Compound & Symmetry & System & Theory & Result \\
\hline
Zn16Nb7PN24 & Pm & - & r2SCANh & ΔE_f -0.62 eV atom⁻¹ \\
Zr5Sn3S & P6_3/mcm, no. 193 & (10-12) slab & r2SCAN meta-GGA & γ_surf 1.54 J/m² \\